First-principles data

| Formula | Space group | System | Functional | Remark | Result |
|---|---|---|---|---|---|
| bare Ru(0001) substrate | - | ordered monolayer of the alcohol C8H18O (R-OH → RO* + ½ H2, R = octyl), molecular coverage 5.29 nm⁻², 1 per periodic cell | BEEF-vdW on rev-vdW-DF2 geometries | not checked against measurements | grafting energy per molecule from the vapour onto the ungrafted surface (favourable when negative) -0.81 eV; substrate work function before coating 5.23 eV |
| amorphous InGaZnO4 | - | O atom (bonded to 2 In and 2 Zn; 2.62 Å from the defect) at an O vacancy (charge +2; the missing O was bonded to 1 In, 2 Ga and 1 Zn; nearest metals Ga at 2.2 Å, Ga at 2.2 Å, In at 2.3 Å, Zn at 2.7 Å and In at 3.3 Å) | DFT-r2SCAN | such values missed their lab check; a learned potential made the glass | ¹⁷O quadrupolar coupling constant C_Q 1.52 MHz; asymmetry parameter η of the electric field gradient tensor 0.81 |
| polar orthorhombic (Pca21) HfO2 with Si on 6.25% of the cation sites | - | (111) film at 0% biaxial strain, one quasi-random Hf30Si2O64 cell, uniform polarization reversal through the tetragonal structure | DFT-PBEsol | not checked against measurements; the tetragonal structure is distorted | polarisation switching barrier 33.5 meV per formula unit; energy offset of the reversed-polarization state from the starting state, without dopant migration 15.5 meV per formula unit; P<sub>sp</sub> (half the switching charge along c) 42.5 μC/cm2 |
| amorphous SiO<sub>2</sub> with one added Bi atom | - | average of the lowest-energy sites of the cells | PBEsol on r²SCAN geometries | not checked against measurements; a learned potential made the glass | (+3/+2) CTL above the VBM 0.50 eV; (+2/+1) CTL above the VBM 1.59 eV; (+1/0) CTL above the VBM 2.88 eV; (0/−1) CTL above the VBM 4.58 eV |
| individual Mn atom on a free-standing 1H-WS<sub>2</sub> membrane with a hole of one W atom and the six S atoms bonded to it | - | - | HSE06+rVV10 on r²SCAN+rVV10 geometries | the same calculation in r2SCAN+rVV10 missed its lab check; the empty opening is metastable | adsorption energy at the most stable site, relative to the isolated atom (positive = bound) 5.63 eV; lowest-energy-site energy with respect to an adatom on the pristine monolayer -5.30 eV |
| amorphous SiO2 with 4.1 OH per nm² | - | reaction O-[C3H9Si]* + RuCp2 → O-Ru(C5H5)* + [C3H9Si]C5H5 (RuCp2 = bis(cyclopentadienyl)ruthenium) at a full inhibitor layer of (dimethylamino)trimethylsilane (bound by SiMe3(NMe2) + H* → SiC3H9* + C2H7N; 2.8 per nm²), less one molecule per cell,, 1.45 nm² cell, gas at 10 Pa | transition-state theory on r²SCAN+rVV10 | not checked against measurements; a higher saddle may lie on the way; an unconfirmed saddle; one patch of a glass that a learned potential made; the slab has a lower form; with estimated vibrations | base-10 logarithm of the Arrhenius A factor for reaction from the adsorbed precursor state in s⁻¹ at 250 °C 11.6; log10 of the forward rate constant from the adsorbed state (s⁻¹) at 250 °C -26.0 |
| nickel silicide (Ni<sub>2</sub>Si) | #62 | F<sub>i</sub> migration, highest-energy TS for 3D migration, F coordination: 2 Si + 4 Ni | DFT-r2SCAN | - | Bader charge on F -0.95 e; Bader atomic volume of fluorine 8.1 Å3 |
| Nb | #229 | Os on Nb's site at the top of the slip by 1/2[1-11] on (110) | RPBE on r²SCAN geometries | not checked against measurements | E<sub>seg</sub> at the site nearest the fault plane, negative for binding 0.329 eV; E<sub>seg</sub> at the most stable site near the fault, negative for binding 0.008 eV |
| m-HfO<sub>2</sub>(-111) surface without adsorbates | - | band of the antisymmetric deformation of CH3 bonded to N (the lower in wavenumber of 2 such; 2 modes per cell) at the reacting site after the step SiMe3(NMe2) → SiMe3* + NMe2*, cell area 1.3 nm² | DFT-PBEsol | not checked against measurements; the product may have lower forms; rough, from few k-points | integrated IR absorption intensity per cell, summed over both in-plane polarisations 11 km/mol |
| Al<sub>3</sub>Sc intermetallic | #221 | free-standing 0.72 nm thick (110) film, 5-atomic-layer slab, Al termination on both surfaces, ordered H overlayer adsorbed on the upper one at a coverage of 4.2 atoms/nm², 300 K, current ∥ [1-10] | DFT-r2SCAN | not checked against measurements | ballistic conductance per width G/W at -0.2 eV relative to the Fermi level 6.01 G₀/nm; ballistic conductance per width G/W at -0.1 eV relative to the Fermi level 5.76 G₀/nm; ballistic conductance per width G/W at +0.1 eV relative to the Fermi level 5.23 G₀/nm; ballistic conductance per width G/W at +0.2 eV relative to the Fermi level 4.95 G₀/nm |
| the aqueous cleavage of the In-N bond of InCl2(H2O)-NH2 (a cluster model of InN) by water | - | 3 further explicit waters, in pure water, hydrolysis | LC-ωPBE-D3(BJ)/SMD//B3LYP-D4 | this method missed its lab check; includes the metal's uptake of water; the metal may hold too few waters | Gibbs energy change ΔG for forming the prereaction complex from the separated reactants at 25 °C -4.4 kJ mol⁻¹; relative Gibbs free energy of the In–N cleavage TS at 25 °C (separated reactants = 0) 51.3 kJ mol⁻¹; relative Gibbs energy of the post-reaction complex (25 °C, separated reactants as zero) 15.4 kJ mol⁻¹ |
| BN monolayer on a polar CuInP<sub>2</sub>Se<sub>6</sub> monolayer | - | √7×√7 on 1×1 cells, rotated by 19°, the polar layer strained to fit, as the polar layer's dipole switches from away from BN to toward it | r²SCAN+rVV10 | not checked against measurements | energy change per unit area -1.08 meV/Å²; change in the vacuum-to-vacuum electrostatic potential difference, Δ(φ<sub>above</sub> − φ<sub>below</sub>) 0.767 V; ΔVBO (BN VBM − polar-layer VBM) -0.354 eV; change in the site-averaged electrostatic potential difference (BN minus polar layer) 0.396 V |
| diamond cubic Si | Fd-3m | Sn on Si's site next to interstitial H, charge 0, spin 1/2, about C3v symmetry, nucleus: Si with 4 Si at 2.35 to 2.36 Å, 3.95 Å from the atom with the most spin, mean of 3 alike | DD-PBE0 on HSE06 geometries | this charge is never the stable one; sensitive to the k-mesh | N↑ − N↓ in the atom's Voronoi cell 0.024 electrons |
| otherwise H-passivated Ge(001) 2×1 strained +1.5% in plane | - | reaction Cl* + H* → HCl(g) (recombinative desorption) with one atom from each of two neighbouring top atoms that aren't dimerised (GeH-Cl and GeH-H), 2.64 nm² surface cell | r²SCAN+rVV10 | - | d(Cl–H) at the TS (bond formed) 1.45 angstrom; d(Ge–H) at the TS (bond cleaved) 1.96 angstrom; d(Ge–Cl) at the TS (bond cleaved) 2.84 angstrom; lower bound on the imaginary frequency of the transition state 390 cm^-1 |
| isolated neutral C–Ne atom pair | - | unrestricted formalism, lowest electronic state obtained | scalar-relativistic r²SCAN | - | S² expectation value at an internuclear distance of 0.07 Å 2.01; S² expectation value at an internuclear distance of 0.1 Å 2.02; S² expectation value at an internuclear distance of 0.125 Å 2.02; S² expectation value at an internuclear distance of 0.15 Å 2.03; S² expectation value at an internuclear distance of 0.2 Å 2.04; S² expectation value at an internuclear distance of 0.25 Å 2.32 |
| GeCl<sub>4</sub> on clean Mo(110) | - | coverage 0.89 per nm², reacted: split into Ge (on Mo) and 4 × Cl (on Mo), 4 Ge-Cl bonds opened | rev-vdW-DF2 | - | shortest Ge-Mo bond length between adsorbate and surface 2.52 angstrom |